Calculated properties

formula & space group & case & method & remark & workfunction [eV] & experiment \\
\hline
ZrSi$_2$ (021) surface & Cmcm & outer planes as cut: Si/Si/Si/Zr at depths of 0.0/0.9/1.3/2.0 Å, axes: 3.7 × 14.8 × 3.7 Å & RPBE//rev-vdW-DF2 & not checked against measurements; the surface reconstructs far from this termination & 4.42 & ZrSi2 (Cmcm): work function 3.95 eV \\
TaAl$_3$ (103) surface & I4/mmm & outer planes as cut: Ta/Al/Al/Al at depths of 0.0/0.6/1.1/1.7 Å, axes: 3.8 × 3.8 × 8.6 Å & optB88-vdW//rev-vdW-DF2 & not checked against measurements & 4.05 & TaAl3 (phase not stated): work function 3 eV (1500 K, approximate) \\
Al$_3$Zr (112) surface & I4/mmm & outer planes as cut: AlZr/Al2/AlZr/Al2 at depths of 0.0/0.7/1.3/2.0 Å, axes: 4.0 × 4.0 × 17.3 Å & rev-vdW-DF2 & not checked against measurements & 4.19 & Al3Zr (phase not stated): work function 3.31 eV (1400 K, approximate) \\
W(110), with half a layer of O in threefold hollows (2×1) & - & - & rev-vdW-DF2 & - & 5.33 & - \\
HfSi (011) surface & Pnma & outer planes as cut: Hf2/Hf2/Si2/Si2 at depths of 0.0/0.8/1.6/2.2 Å, axes: 6.9 × 3.8 × 5.2 Å & optB88-vdW//rev-vdW-DF2 & not checked against measurements & 4.15 & - \\
Cu(111) with one in four surface atoms substituted by Al & - & - & r2SCAN+rVV10 & the added element's arrangement is assumed & 4.86 & - \\
TaSi$_2$ (11$\bar{2}$0) surface & P6$_4$22 & outer planes as cut: Si2/Ta2Si2/TaSi2/Si2 at depths of 0.0/0.1/1.3/2.4 Å & r2SCAN+rVV10//rev-vdW-DF2 & not checked against measurements & 4.27 & TaSi2 (P6222): work function 4.71 eV (298 K) \\
AlCu (100) surface & C2/m & outer planes as cut: Cu/AlCu/Cu/Al at depths of 0.0/1.1/2.2/2.3 Å, axes: 12.1 × 4.1 × 6.9 Å & r2SCAN+rVV10//rev-vdW-DF2 & not checked against measurements & 4.44 & - \\
RhSi (111) surface & Pnma & outer planes as cut: Si/Rh/Rh/Si at depths of 0.0/0.8/1.1/1.9 Å, axes: 5.6 × 3.1 × 6.4 Å & r2SCAN+rVV10//rev-vdW-DF2 & not checked against measurements; the surface reconstructs far from this termination & 4.87 & - \\
Ti (01$\bar{1}$6) surface & P6$_3$/mmc & unreconstructed, vicinal to (0001) & RPBE on rescaled PBEsol geometries & not checked against measurements & 3.71 & Ti (phase not stated): work function 4.53 eV (thermionic) \\
Al (112) surface & Fm$\bar{3}$m & unreconstructed, vicinal to (111) & LDA on rescaled PBEsol geometries & not checked against measurements & 4.32 & Al (fcc, Fm-3m): work function 4.08 eV \\
Al$_3$Ni$_2$ (11$\bar{2}$1) surface & P$\bar{3}$m1 & outer planes as cut: Al/Ni/Al/Ni at depths of 0.0/0.4/0.7/0.9 Å, axes: 4.0 × 4.0 × 4.9 Å & r2SCAN+rVV10//rev-vdW-DF2 & not checked against measurements & 4.57 & - \\
AlNi & Pm$\bar{3}$m & crystal surface cut parallel to the (2 2 $\bar{1}$) plane, unreconstructed, vicinal to (110), second lowest-energy edge termination in PBEsol at midway chemical potentials, whose least coordinated atom is Ni with 7 neighbours, with 0.5 fewer Al atoms per period than the crystal and its terraces would have & LDA on rescaled PBEsol geometries & not checked against measurements & 4.87 & - \\
CoSi$_2$ (210) surface & Fm$\bar{3}$m & outer planes as cut: Si2/Co/Si2/Co at depths of 0.0/0.6/1.2/1.8 Å & RPBE//rev-vdW-DF2 & not checked against measurements & 4.84 & CoSi2 (Fm-3m): work function 4.62 eV (polycrystal) \\
coherently strained Ti monolayer on Ta(110) & - & - & RPBE & the added element's arrangement is assumed & 3.82 & - \\
Ru(0001) with a quarter monolayer of C & - & - & GGA-PBEsol & the added element's arrangement is assumed & 5.54 & - \\